formula & symmetry & system & method & conduction-band effective mass [mₑ] \\
\hline
ordered K$_{1.25}$Na$_{0.75}$S & P$\bar{4}$3m & - & r²SCAN+D4 & 0.35 \\
InAlN2 & R3m & +1.6% biaxial strain in the (0001) plane, other dimensions held & r²SCAN & 0.15 \\